Computed values

the reaction Ru(Cp)* + O* → Ru* + cyclo[CH(O)CHCHCHCH]* on Ru(10-11)
functional: RPBE//rev-vdW-DF2
remark: the path may rise further; a lower path, on which other bonds change too, may exist; only an estimate, as no saddle converged
E<sub>a</sub> relative to separately adsorbed reactants: 3.13 eV

conversion of adsorbed N<sub>2</sub>H<sub>4</sub> and adsorbed oxygen into adsorbed NH<sub>2</sub>NH and adsorbed OH on Mo(321)
functional: optB88-vdW//rev-vdW-DF2
remark: the same calculation in rev-vdW-DF2 missed its lab check; the barrier may be too low, as DFT didn't follow the whole path
E<sub>a</sub> relative to separately adsorbed reactants: 0.42 eV